AuCu2InSn4 (No. 164), Pt_Cu, substitution level 1/8
functional: HSE12
DOS within ~0.4 eV of E_F: 0.350 states/eV per atom

MgYZn4 (No. 191)
functional: LDA (VWN)
DOS within ~0.4 eV of E_F: 0.488 states/eV per atom

Ni8AgCu4Sn3 (No. 47), Ge_Sn (site 1 of 2), substitution level 1/6
functional: r2SCAN+rVV10
DOS within ~0.4 eV of E_F: 0.446 states/eV per atom

Sc2Hf2Ir3 (R-3m), Ag substituting for Ir (11-fold site), 1 in 21
functional: GGA-PBEsol
DOS within ~0.4 eV of E_F: 0.436 states/eV per atom

Cu2SiSe3 (Imm2)
functional: DFT-LDA
DOS within ~0.4 eV of E_F: 0.147 states/eV per atom

LaHf2Pd9 (No. 123), Au_Pd (site 1 of 4), substitution level 1/18
functional: GGA-PBEsol
DOS within ~0.4 eV of E_F: 0.097 states/eV per atom

Sn5Se5S (C2/m)
functional: HSE
DOS within ~0.4 eV of E_F: 0.336 states/eV per atom

L12 TaRh3, Mo_Ta, substitution level 1/8
functional: GGA-PBEsol
DOS within ~0.4 eV of E_F: 0.603 states/eV per atom

Y3Rh4In7 (P-1), neutral Rh-on-In antisite (site 2 of 4), 28-atom cell
functional: HISS
DOS within ~0.4 eV of E_F: 0.435 states/eV per atom

HfNb2Ir9 (P-3m1)
functional: r²SCAN
DOS within ~0.4 eV of E_F: 0.444 states/eV per atom
Hill shear modulus: 204.3 GPa
Young's modulus E in the Hill approximation: 507.0 GPa
excess enthalpy over a mechanical mixture of Pm-3m NbIr3 and Pm-3m HfIr3: -15.23 meV/atom
polycrystalline Poisson's ratio ν (Hill average): 0.241
longitudinal wave speed c_L in a polycrystal: 5.561 km s⁻¹

RuWO5 (No. 38), V_Ru[0], 28 atoms/cell
functional: GGA-PBEsol
DOS within ~0.4 eV of E_F: 0.269 states/eV per atom

Sb4AsTe7 (No. 164), Ge_As, substitution level 1/4
functional: DFT-LDA
remark: doubtful
DOS within ~0.4 eV of E_F: 0.348 states/eV per atom